crystal; system; theory; d(Cr-O) of the new bond, product [angstrom]
hydroxylated monoclinic HfO2(-111), with 2.3 terminal OH and 2.3 bridging OH per nm²; reaction Cr(CO)6 → Cr(CO)5* + CO (neutral ligand's displacement), 1.31 nm² cell; r2SCAN+rVV10; 2.17